r2SCAN+rVV10 predicts that a Pca2_1 Hf0.5Zr0.5O2(111) ferroelectric capacitor with Rh(111) electrodes under short-circuit boundary conditions (6 cation planes thick, ordered alloy, fcc Rh strained to fit the film, abrupt single-domain model, polarization counted from cubic fluorite, with 1/2 O added and 1/2 H added for each outermost cation at its top interface, polarized toward the top interface) (remark: the same calculation in HSE06 missed its lab check) has an n-type Schottky barrier with polarisation pointing away from the interface of 2.15 eV, an electron injection barrier at the electrode to which the polarization points of 2.55 eV, a φBp at the interface where P points from the electrode into the film of 2.44 eV and a hole Schottky barrier height with polarization pointing toward the interface of 2.04 eV.
r2SCAN+rVV10 predicts that a shorted metal-ferroelectric-metal structure of Pca2_1 Hf0.5Zr0.5O2(001) with Ti-terminated TiN(111) as top and bottom electrodes (8 cation planes thick, ordered alloy, rock-salt TiN strained to fit the film, single domain, polarization counted from cubic fluorite, with Sn in place of all the outermost cations at its top interface, polarized away from the top interface) (remark: the same calculation in HSE06 missed its lab check; an interface reacted; the film became distorted at an interface) has an n-type Schottky barrier with polarisation pointing away from the interface of 2.59 eV, an electron injection barrier at the electrode to which the polarization points of 0.65 eV, a φBp at the interface where P points from the electrode into the film of 2.00 eV and a hole Schottky barrier height with polarization pointing toward the interface of 3.94 eV.
HSE06 band edges on the r2SCAN+rVV10 line-up gives a shorted FeCAP made of (001)-oriented Pca21 ZrO2 and Mo(110) electrodes (8 cation planes thick, bcc Mo strained to fit the film, abrupt single-domain model, polarization counted from cubic fluorite, with 1/2 O added for each outermost cation at its top interface, polarized away from the top interface) (remark: this method missed its lab check) an n-type Schottky barrier with polarisation pointing away from the interface of 1.68 eV, an electron injection barrier at the electrode to which the polarization points of 1.87 eV, a φBp at the interface where P points from the electrode into the film of 3.86 eV and a hole Schottky barrier height with polarization pointing toward the interface of 3.67 eV.
LDA on r2SCAN+rVV10 geometries predicts that a shorted FeCAP made of (001)-oriented Pca21 ZrO2 and W(110) electrodes (8 cation planes thick, bcc W strained to fit the film, abrupt single-domain model, polarization counted from cubic fluorite, with 1 O removed for each outermost cation at its top interface, polarized away from the top interface) (remark: the same calculation in HSE06 missed its lab check) has an n-type Schottky barrier with polarisation pointing away from the interface of 1.00 eV, an electron injection barrier at the electrode to which the polarization points of 1.59 eV, a φBp at the interface where P points from the electrode into the film of 2.81 eV and a hole Schottky barrier height with polarization pointing toward the interface of 2.22 eV.